Simulation summary

Within r2SCAN+rVV10, Ni₁₀PbSiAs₂ in I4/mmm is found to have a near-Fermi-level density of states (DOS, window half-width ≈ 0.4 eV) of 0.534 states/eV per atom.
Fe substituting for Ru in Sc3RuAl2 in P4/mmm (1 in 4) was studied in vdW-DF-cx, where its near-Fermi-level density of states (DOS, window half-width ≈ 0.4 eV) equals 0.426 states/eV per atom.
Within r2SCAN+rVV10, Ga substituting for Ir in B2 IrAl in Pm-3m (1 in 16) is found to have a near-Fermi-level density of states (DOS, window half-width ≈ 0.4 eV) of 0.294 states/eV per atom.
HfTiGaC in P3̄m1 was studied in r2SCAN+D3(BJ)-ATM, where its near-Fermi-level density of states (DOS, window half-width ≈ 0.4 eV) equals 0.335 states/eV per atom.